First-principles data

| formula | space group | case | functional | remark | surface energy γ [J m⁻²] |
|---|---|---|---|---|---|
| yttrium lutetium oxide YLuO₃ | R-3, No. 148 | (0001) face, 9.9-Å-thick slab | GAM | doubtful: it includes the strain energy of another functional's geometry | 1.3 |